compound & space group & functional & energy of mixing from ZnTe and MgTe in the F-43m structure [meV/atom] \\
\hline
Zn3MgTe4 & P-43m & SevenNet-l3i5 (machine-learned potential) & 7.928 \\